Compound, Space group, Functional, Result
Au2Cs3I, P4/mmm, SevenNet-0 (machine-learned potential), elastic constant C44 2.64 GPa; Poisson's ratio (Hill average) 0.291; longitudinal speed of sound in a polycrystal 1.605 km/s; transverse speed of sound in a polycrystal 0.872 km/s; elastic Debye temperature 81.32 K
HfSeTe2, P21/m, r2SCAN+D3(BJ), density 7.995 g/cm³; mean distance to the nearest neighbour 2.772 Å; lattice constant a 5.623 Å; lattice constant b 3.826 Å; lattice constant c 10.07 Å; β of the conventional cell 100.5 °
MoRh, P4/mmm, DFT-r2SCAN, lowest optical phonon at the zone centre (negative if imaginary) 145.9 cm⁻¹; resistivity from phonons at 300 K (in the basal plane) 6.896 μΩ cm; resistivity from phonons at 300 K (along c) 6.452 μΩ cm; electron-phonon coupling constant λ 0.363; electrons' mean free path at 300 K 13.12 nm
AlCa2O6Sb, C2/m, DFT-r2SCAN, volume 11.0 Å³/atom